At the MACE-MPA-0 (machine-learned potential) level, intermetallic NbNi2Al(110) surface [P4/mmm] (t_film = 9.8 Å) shows a specific surface energy of 1.92 J/m². According to DFT-PBEsol, Zn substituting for Al in SrAl2S4 [Cccm] (1 in 12) has a substitution energy E_sub of 2.64 eV. At the WC level, intermetallic Hf2ZrIn4 [P4/mbm] (remark: doubtful: it includes the strain energy of another functional's geometry) shows a ΔE_mix vs. P4/mbm Hf3In4 and P4/mbm Zr3In4 of 16.02 meV atom⁻¹. At the BEEF-vdW level, SnGe3 [P-1] shows a density of states within about 0.4 eV of the Fermi energy of 0.079 states/eV per atom.